First-principles data

| Compound | Space group | System | Theory | Result |
|---|---|---|---|---|
| W2V2S5Se3 | P3m1 | P substituting for S (site 1 of 5), 20% P | r2SCAN+rVV10 | density of states within about 0.4 eV of the Fermi level 0.257 states/eV per atom; spin polarisation near the Fermi level 7.44 %; net spin moment of the cell 1.195 μB; largest spin moment on one atom 1.039 μB |
| (10-10) YNiSn surface | #189 | 6.2 Å thick film | r2SCAN | work function 3.29 eV |